Q: What does DFT (r2SCAN) give for an O atom (bonded to 2 Ga and 1 Zn at 1.80 to 2.05 Å) in amorphous ternary oxide containing gallium and zinc in a mole ratio of 5 to 1 (sample 6, generated by quenching, no defect introduced) (remark: such values missed their lab check; a learned potential made the glass; the sign means little, as η is near 1)?
A: The ¹⁷O quadrupole coupling C_Q (eQV_zz/h) is 5.43 MHz and the η<sub>Q</sub> is 0.99.

Q: What does r2SCAN+rVV10 give for the etch step (*Si)3Si(OH) + HCl(g) → (*Si)2SiCl(OH) + *SiH (HCl breaking the Si-Si back bond) on silicon (111) with a full monolayer of OH, one on each top-layer atom (1.15 nm² supercell) (remark: not checked against measurements)?
A: The relative energy of the product (separated reactants = 0) is -0.20 eV and the reaction energy ΔE at the best site identified (product minus isolated reactants) is -0.42 eV.

Task: estimate the HSE06-D3(BJ)//r2SCAN+rVV10 with a ωB97M-V cluster correction result for the etch step (*Ge)3GeH + I(g) → (*Ge)3Ge• + HI(g) (I• taking H) on Ge(111), with one H on each top Ge atom (1.25 nm² cell) (remark: not checked against measurements; its electronic state is in doubt; without the halogen atom's spin-orbit coupling).
Answer: adsorption energy of the pre-reaction complex (negative if exothermic) -0.39 eV

Task: estimate the RPBE//rev-vdW-DF2 result for CH<sub>3</sub>* on Si-terminated C54-TiSi<sub>2</sub>(111) precovered with 8.8 Si*/nm² (1.36 nm² surface supercell) (remark: the same calculation in rev-vdW-DF2 missed its lab check on clean surfaces).
Answer: adsorption energy E<sub>ads</sub> (negative = bound) -2.17 eV and ΔE<sub>ads</sub> relative to the clean surface (positive = weaker adsorption) -0.45 eV

Task: estimate the HSE06 (partly with r2SCAN force constants) + T-matrix result for Zn on Al's site in α-Al2O3 (space group R-3c) (charge -1) (remark: not checked against measurements; the defect's scattering is probably a little low; a charged defect's resonance can depend on the cell's size).
Answer: ν<sub>res</sub>, lowest resonant scattering frequency of phonons, sharp or broad, from phase shifts 4.6 THz

Task: estimate the hybrid DFT (HSE06) result for an Al atom (bonded to 4 O at 1.76 to 1.91 Å; 1.9 Å from the defect's centre; 5.4 Å into the amorphous Al2O3 from the interface) at an O vacancy (charge +2; 3.5 Å into the amorphous Al2O3 from the interface) in a stack of Ge(001)–Al<sub>2</sub>O<sub>3</sub> interface (remark: one small model of the interface; includes a wider rearrangement of the stack).
Answer: IAO partial charge on Al in the ground state 1.40 e

Task: estimate the ωB97M-V/SMD//B3LYP-D4 result for aqueous Ga-O scission with H<sub>2</sub>O<sub>2</sub> as the etching species (no O-O cleavage, Ga(OH)F(H<sub>2</sub>O)-OGa(OH)<sub>2</sub>(H<sub>2</sub>O) cluster for Ga<sub>2</sub>O<sub>3</sub>) (3 extra explicit H2O, [etchant] = 1 M, incoming ligand coordinates to the metal first) (remark: this method missed its lab check; the change with temperature is unreliable; the metal has fewer neighbors than in many solids, so may react far more easily than its film; the metal may hold too few waters; ωB97M-V's barriers on metals are below measured ones; forms with a further bridge, which can be much lower, were left out).
Answer: Gibbs free energy of activation ΔG‡ at 80 °C for the greatest climb from the reactants or any previously reached minimum 41.4 kJ/mol and log10 of the reaction rate per bond in 1/s from the Eyring equation at 80 °C with 1 M etchant 6.7

Q: What does LAK on r2SCAN geometries give for an O atom (bonded to 2 In and 1 Ga; 2.48 Å from the defect) at interstitial H (charge +1; as a hydroxyl; nearest metals Ga at 2.5 Å, In at 2.6 Å, In at 2.8 Å, In at 3.1 Å and In at 3.3 Å) in a-In–Ga–Zn–O with cation ratio In:Ga:Zn = 3:2:1 (remark: such values missed their lab check; a learned potential made the glass)?
A: The ¹⁷O quadrupole coupling C_Q (eQV_zz/h) is 4.87 MHz.

Q: What does ωB97M-V/SMD//B3LYP-D4 with 12 explicit outer waters give for aqueous [VO(C2H5O7P2)(OH)(H2O)2]²⁻ (octahedral, doublet, ligand bound by 2 phosphoryl O, protonated at alcohol O and phosphoryl O; ligand, in any protonation state: 1-hydroxyethane-1,1-diphosphonate)?
A: The net IAO charge on the outer-sphere waters is -0.43 e.

Q: What does r2SCAN+rVV10 give for the ligand transfer F* + SOCl2 → Cl* + SOFCl, which hands Cl to a top Zr atom (originally bonded to 6 F) on β-ZrF4(-111) (1.80 nm² cell)?
A: The bond length of the newly formed Cl–Zr bond in the product state is 2.45 Å.

Task: estimate the hybrid DFT (HSE06) result for N substituting for O near the interface of Al<sub>2</sub>O<sub>3</sub> on Al<sub>0.25</sub>Ga<sub>0.75</sub>N(0001) (a-Al<sub>2</sub>O<sub>3</sub> on Ga-face Al<sub>0.25</sub>Ga<sub>0.75</sub>N(0001), interface 1, 0.7 Å into the a-Al<sub>2</sub>O<sub>3</sub>, 2 Al + 1 Ga neighbours) (remark: one site in one model; shallow levels aren't counted).
Answer: stable defect charge at E<sub>F</sub> − E<sub>V</sub> = 0, with E<sub>V</sub> that of Al<sub>0.25</sub>Ga<sub>0.75</sub>N 3 e and stable charge state for the Fermi level at the Al<sub>0.25</sub>Ga<sub>0.75</sub>N conduction band minimum -1 e

Task: estimate the HSE06-D3(BJ)//r2SCAN+rVV10 result for the reaction AsHC(CH3)3* → AsH* + H* + CH2C(CH3)2(g) (β-hydride elimination; the group's β H atom goes to a surface P atom that is bonded to its site) at two bonded surface atoms (In-AsHC(CH3)3 and P-H) on otherwise clean InP(110) (1.47 nm² cell) (remark: not checked against measurements).
Answer: overall reaction energy, products separated 2.18 eV, reaction energy to the adsorbed products, before desorption 1.66 eV and energy of desorption of the gaseous product 0.52 eV

Q: What does DFT (r2SCAN) give for boron at an interstitial site (B<sub>i</sub>) in low quartz (silica) (total magnetic moment 0 μB for q = +1 and 1 μB for q = 0, metastable configuration at q = 0) (remark: one charge is never the lowest (negative U); this method missed its lab check)?
A: The (+/0) donor level above the valence band is 5.70 eV and the donor ionization energy (+/0) is 0.90 eV.

Q: What does DFT (r2SCAN) give for LiIr<sub>3</sub> (space group #44) (remark: not checked against measurements)?
A: The ρλ along the a axis at constant λ is 5.53 ×10⁻¹⁶ Ω m², the ρ₀λ product along b (constant mean free path approximation) is 10.9 ×10⁻¹⁶ Ω m², the (ρ₀λ)_c, constant mean free path is 8.63 ×10⁻¹⁶ Ω m² and the directionally averaged resistivity–mean free path product, constant-λ approximation is 7.73 ×10⁻¹⁶ Ω m².

Task: estimate the rev-vdW-DF2 result for the band of the N-H stretch of hydrogen-bonded NH bonded to C and Si (one mode per cell) at the reacting site before the step O-SiH2(NHtBu)* + H2O → O-SiH2(OH)* + tBuNH2 (earlier: SiH2(NHtBu)2 binds at O-H and loses NHtBu as tBuNH2) on amorphous InGaZnO<sub>4</sub> slab bearing 6.9 OH per square nanometer of surface (1.2 nm² supercell) (remark: one small patch, and a learned potential made the glass).
Answer: mean bond distance of the stretching bonds 1.035 Å

Task: estimate the r2SCAN+rVV10 result for the band of the bend of OH bonded to two Hf (the highest in wavenumber of 4 such; one mode per cell) at the reacting site before the step O-H* + HfCl4 → O-HfCl3* + HCl on amorphous HfO<sub>2</sub> slab bearing 6.7 OH per square nanometer of surface (1.2 nm² supercell) (remark: not checked against measurements; one small patch, and a learned potential made the glass).
Answer: infrared band strength per cell for out-of-plane polarisation 11 km/mol

Task: estimate the DD-PBE0 on HSE06 geometries result for a chromium dopant on a hafnium site (CrHf) in HfZrO<sub>4</sub> (HZO) (space group #7) (polar orthorhombic phase, Hf and Zr in alternate (001) planes, charge -1, spin 3/2, about C1 symmetry, nucleus: O with 1 Cr at 2.10 Å, 2 Zr at 2.13 to 2.30 Å and 1 Hf at 2.24 Å, 2.1 Å from the atom with the most spin).
Answer: ¹⁷O Fermi contact term 2.35 MHz, ¹⁷O anisotropic HFCC A<sub>aniso</sub> (A∥ = A<sub>iso</sub> + 2A_aniso) 0.95 MHz and integrated spin magnetization in the atom's Voronoi volume 0.007 electrons

Task: estimate the optB88-vdW//rev-vdW-DF2 result for CH<sub>3</sub>CHCH on the Al-terminated (110) surface of D0₂₃ ZrAl<sub>3</sub> (remark: the same calculation in rev-vdW-DF2 missed its lab check).
Answer: energy of formation from CH<sub>4</sub>(g) and H<sub>2</sub>(g) 2.22 eV

Q: What does RPBE give for a Si dangling bond (backed by two O and one Ge) near the interface of SiO2 on Ge(001) (1.1 Å into the amorphous SiO2 from interface 2, total charge 0, reaction: Si• + H2 → Si-H + H) (remark: one path at one site in one model; the bonds that change differ from those named; the released atom ends up bonded, not free; an end point may not be fully relaxed; the same calculation in HSE06 missed its lab check)?
A: The E<sub>TS</sub> − E<sub>FS</sub> is 1.42 eV.

Task: estimate the DFT (r2SCAN) result for cleavage on the (001) plane of TiO2 (space group P42/mnm) (rutile-type structure, cut between atomic planes 1.48 Å apart, with Ti and O outermost on both sides).
Answer: bonds cut per unit area of the cleavage plane 18.9 per nm² and elastic stiffness C′_33 (x′_3 along the plane normal) 517 GPa

Task: estimate the TASK result for near-interface P_Si in SiO<sub>2</sub>/4H-SiC (polar faces) (2.3 Å into the amorphous SiO2 from interface 2, the C face, (000-1), of 4H-SiC against SiO2, at a site bonded to 1 C + 3 O) (remark: one site in one model; a metastable level in HSE06; the same calculation in HSE06 missed its lab check).
Answer: thermodynamic charge-state transition energy (0/-1) measured from the valence band top of 4H-SiC 1.81 eV

Q: What does transition-state theory on PBEsol give for a single Ni adatom at an A step (with a square microfacet) of Pd(111) (remark: the same calculation in r2SCAN+rVV10 missed its lab check on barriers)?
A: The hopping rate per path for step descent at 25 °C is 11 s⁻¹, the hopping rate per path for step descent at 100 °C is 2200 s⁻¹, the hopping rate per path for step descent at 250 °C is 920000 s⁻¹ and the hopping rate per path for step descent at 400 °C is 2.6e+07 s⁻¹.

Task: estimate the HSE06 on r2SCAN geometries result for O_i at the 90° Si-core Shockley partial in the basal plane of SiC (silicon carbide) (space group #186) (4H polytype, Burgers vector 1/3⟨1-100⟩, line along ⟨11-20⟩, glide plane (0001), core structure: glide set, with the double-period reconstruction, one defect per 12.3 Å of line) (remark: not checked against measurements).
Answer: ground-state charge of the core-segregated defect with E<sub>F</sub> at the middle of the band gap 0.00 e, ground-state charge of the defect in bulk material away from the dislocation, E<sub>F</sub> at the middle of the band gap 0.00 e, charge transition level ε(+2/0) at the dislocation core, relative to the bulk VBM 0.99 eV and Fermi level above the bulk VBM at which the defect in the bulk changes between charge states 0 and -2 2.50 eV

Q: What does DFT (r2SCAN) give for a single Rh impurity atom in a borosilicate glass of composition four B to 15 Si (defect charge +2, energetically preferred site of each cell, arithmetic mean over cells) (remark: the glass is a bond-switching model)?
A: The atoms-in-molecules (AIM) charge on Rh is 1.19 e and the total magnetic moment is 2 μ_B.